DFT results

| formula | space group | case | method | remark | result |
|---|---|---|---|---|---|
| CuAgAl2S2Se2 | P1 | - | MACE-MPA-0 (machine-learned potential) | - | compression modulus 61 GPa |
| monoclinic In2BiSbSe4 | P2/m | +1.6% biaxial strain in the (001) plane, other dimensions held | r2SCAN meta-GGA | without LO-TO splitting | maximum zone-center phonon frequency (no LO-TO splitting) 132 cm⁻¹ |